formula	case	functional	remark	result
ZrSSe stacked AbC CaB on a ZrS₂ layer, its S side down and Se side up (S-Zr-Se)	stacking sequence read from the bottom up, capital letters denote anions, lattice-matched by strain	optB86b-vdW	not checked against measurements; sensitive to the choice of valence shells	total energy relative to the AbC AbC-stacked bilayer 75.83 meV per unit cell; interlayer spacing d (between the facing atomic planes) 3.449 Å
AbC BcA-stacked parallel bilayer of CdI₂-structured ZnBr₂ on SnS₂	stacking sequence read from the bottom up, capital letters denote anions, lattice-matched by strain	r2SCAN+rVV10	not checked against measurements	total energy relative to the AbC AbC-stacked bilayer 2.87 meV per unit cell; interlayer spacing d (between the facing atomic planes) 3.221 Å; electrostatic potential jump from the vacuum below to the vacuum above 81.5 mV; rigid-layer shear (C) mode frequency 14.7 cm^-1; rigid-layer breathing mode frequency 30.2 cm^-1; sheet density of electrons donated by the lower layer to the upper layer -2.47 ×10¹² cm⁻²
SnSSe (Se-Sn-S from the bottom) on SnS₂ bilayer midway between AbC AbC and AbC BcA stacking	stacking sequence read from the bottom up, capital letters denote anions, lattice-matched by strain	LDA	not checked against measurements	total energy relative to the AbC AbC-stacked bilayer 31.68 meV per unit cell; interlayer spacing d (between the facing atomic planes) 3.022 Å; electrostatic potential jump from the vacuum below to the vacuum above -221.6 mV
a bilayer of SnSSe (S-Sn-Se from the bottom) on PtSe2 midway between AbC AbC and AbC BcA stacking	sites lettered from the bottom, anions in capitals, strained to a common lattice	LDA	not checked against measurements; rough, as the gap is nearly or fully closed	total energy relative to the AbC AbC-stacked bilayer 49.61 meV per unit cell; interlayer spacing d (between the facing atomic planes) 2.796 Å; electrostatic potential jump from the vacuum below to the vacuum above 242.3 mV